Simulation summary

Calculations on Y2(CN2)NBr in Cmmm with r²SCAN shifted to the HSE06 gap yield a direct absorption edge (α = 1 μm⁻¹) of 3.65 eV, a computed optical absorption onset relative to Eg of 0.76 eV, a direct absorption edge (α = 10 μm⁻¹) of 4.89 eV, an absorption coefficient at 589 nm from direct transitions of 0.00 per μm and a theoretical maximum power conversion efficiency of a 0.5 μm thick solar cell from direct absorption of 0.5 %.
Calculations on KPbLaBr6 in P-31c with r²SCAN+rVV10 shifted to the HSE06 gap yield a direct absorption edge (α = 1 μm⁻¹) of 5.20 eV, a computed optical absorption onset relative to Eg of 0.05 eV, a direct absorption edge (α = 10 μm⁻¹) of 5.75 eV, an absorption coefficient at 589 nm from direct transitions of 0.00 per μm and a theoretical maximum power conversion efficiency of a 0.5 μm thick solar cell from direct absorption of 0.0 %.
With r²SCAN shifted to the HSE06 gap, we obtain for NaNO in P2_1/c a direct absorption edge (α = 1 μm⁻¹) of 5.00 eV, a computed optical absorption onset relative to Eg of 0.11 eV, a direct absorption edge (α = 10 μm⁻¹) of 5.06 eV, an absorption coefficient at 589 nm from direct transitions of 0.00 per μm and a theoretical maximum power conversion efficiency of a 0.5 μm thick solar cell from direct absorption of 0.0 %.
With r²SCAN+rVV10 shifted to the HSE06 gap, we obtain for C14H28Co3N6O20P4 in P-1 a direct absorption edge (α = 1 μm⁻¹) of 5.29 eV, a computed optical absorption onset relative to Eg of 0.88 eV, a direct absorption edge (α = 10 μm⁻¹) of 5.33 eV, an absorption coefficient at 589 nm from direct transitions of 0.00 per μm and a theoretical maximum power conversion efficiency of a 0.5 μm thick solar cell from direct absorption of 0.0 %.
Calculations on C20H22F4O6S2 in C2 with r²SCAN+rVV10 shifted to the HSE06 gap yield a direct absorption edge (α = 1 μm⁻¹) of 5.26 eV, a computed optical absorption onset relative to Eg of 0.03 eV, a direct absorption edge (α = 10 μm⁻¹) of 5.27 eV, an absorption coefficient at 589 nm from direct transitions of 0.00 per μm and a theoretical maximum power conversion efficiency of a 0.5 μm thick solar cell from direct absorption of 0.0 %.
With r²SCAN+U shifted to the HSE06 gap, we obtain for Ba2CeNiO5 in Cmc21 a direct absorption edge (α = 1 μm⁻¹) of 3.51 eV, a computed optical absorption onset relative to Eg of 0.48 eV, a direct absorption edge (α = 10 μm⁻¹) of 4.18 eV, an absorption coefficient at 589 nm from direct transitions of 0.00 per μm and a theoretical maximum power conversion efficiency of a 0.5 μm thick solar cell from direct absorption of 2.3 %.
With r²SCAN+rVV10 shifted to the HSE06 gap, we obtain for Cs2TcBr4Cl2 in C2/m a direct absorption edge (α = 1 μm⁻¹) of 2.94 eV, a computed optical absorption onset relative to Eg of 0.04 eV, a direct absorption edge (α = 10 μm⁻¹) of 3.03 eV, an absorption coefficient at 589 nm from direct transitions of 0.00 per μm and a theoretical maximum power conversion efficiency of a 0.5 μm thick solar cell from direct absorption of 5.3 %.
With r²SCAN shifted to the HSE06 gap, we obtain for SrTiF6·2H2O in P2_1/c a direct absorption edge (α = 1 μm⁻¹) of 6.36 eV, a computed optical absorption onset relative to Eg of 0.01 eV, a direct absorption edge (α = 10 μm⁻¹) of 7.48 eV, an absorption coefficient at 589 nm from direct transitions of 0.00 per μm and a theoretical maximum power conversion efficiency of a 0.5 μm thick solar cell from direct absorption of 0.0 %.
Calculations on LiGaAs2O7 in C2 with r²SCAN shifted to the HSE06 gap yield a direct absorption edge (α = 1 μm⁻¹) of 5.29 eV, a computed optical absorption onset relative to Eg of 0.26 eV, a direct absorption edge (α = 10 μm⁻¹) of 6.17 eV, an absorption coefficient at 589 nm from direct transitions of 0.00 per μm and a theoretical maximum power conversion efficiency of a 0.5 μm thick solar cell from direct absorption of 0.0 %.
With r²SCAN+rVV10 shifted to the HSE06 gap, we obtain for C11H14N2O7S in P2_1 a direct absorption edge (α = 1 μm⁻¹) of 4.91 eV, a computed optical absorption onset relative to Eg of 0.02 eV, a direct absorption edge (α = 10 μm⁻¹) of 4.94 eV, an absorption coefficient at 589 nm from direct transitions of 0.00 per μm and a theoretical maximum power conversion efficiency of a 0.5 μm thick solar cell from direct absorption of 0.0 %.
Calculations on CuCo2F6 in P4_2/mnm with r²SCAN+U shifted to the HSE06 gap yield a direct absorption edge (α = 1 μm⁻¹) of 3.61 eV, a computed optical absorption onset relative to Eg of 0.50 eV, a direct absorption edge (α = 10 μm⁻¹) of 3.87 eV, an absorption coefficient at 589 nm from direct transitions of 0.00 per μm and a theoretical maximum power conversion efficiency of a 0.5 μm thick solar cell from direct absorption of 1.1 %.
With r²SCAN shifted to the HSE06 gap, we obtain for BaB4O7 (barium tetraborate) in Pmn2_1 a direct absorption edge (α = 1 μm⁻¹) of 9.13 eV, a computed optical absorption onset relative to Eg of 0.40 eV, a direct absorption edge (α = 10 μm⁻¹) of 9.56 eV, an absorption coefficient at 589 nm from direct transitions of 0.00 per μm and a theoretical maximum power conversion efficiency of a 0.5 μm thick solar cell from direct absorption of 0.0 %.
With r²SCAN+rVV10 shifted to the HSE06 gap, we obtain for C9H11Cu2N15 in P-1 a direct absorption edge (α = 1 μm⁻¹) of 3.17 eV, a computed optical absorption onset relative to Eg of 0.04 eV, a direct absorption edge (α = 10 μm⁻¹) of 3.26 eV, an absorption coefficient at 589 nm from direct transitions of 0.00 per μm and a theoretical maximum power conversion efficiency of a 0.5 μm thick solar cell from direct absorption of 3.0 %.
With r²SCAN+rVV10 shifted to the HSE06 gap, we obtain for C4H6N7NaO2 in P21/c a direct absorption edge (α = 1 μm⁻¹) of 5.15 eV, a computed optical absorption onset relative to Eg of 0.12 eV, a direct absorption edge (α = 10 μm⁻¹) of 5.17 eV, an absorption coefficient at 589 nm from direct transitions of 0.00 per μm and a theoretical maximum power conversion efficiency of a 0.5 μm thick solar cell from direct absorption of 0.0 %.
Calculations on Lu2MnO2Se2 in P-4m2 with r²SCAN shifted to the HSE06 gap yield a direct absorption edge (α = 1 μm⁻¹) of 3.29 eV, a computed optical absorption onset relative to Eg of 0.50 eV, a direct absorption edge (α = 10 μm⁻¹) of 3.40 eV, an absorption coefficient at 589 nm from direct transitions of 0.00 per μm and a theoretical maximum power conversion efficiency of a 0.5 μm thick solar cell from direct absorption of 2.0 %.
Calculations on NaMnF3 in Pnma with r²SCAN+U shifted to the HSE06 gap yield a direct absorption edge (α = 1 μm⁻¹) of 5.91 eV, a computed optical absorption onset relative to Eg of 0.91 eV, a direct absorption edge (α = 10 μm⁻¹) of 6.92 eV, an absorption coefficient at 589 nm from direct transitions of 0.00 per μm and a theoretical maximum power conversion efficiency of a 0.5 μm thick solar cell from direct absorption of 0.0 %.